SevenNet-0 (machine-learned potential) gives Sc₆AlGaO in P4₂/mmc, No. 131 a bulk modulus B0 of 109 GPa.